Computed values

r²SCAN predicts that BaAg2GaSe4 [I-42m] has an enthalpy of formation of -0.9 eV per atom.
MACE-MPA-0 (machine-learned potential) predicts that Pt2Cu7 [Immm] has an enthalpy of formation of -0.1 eV per atom.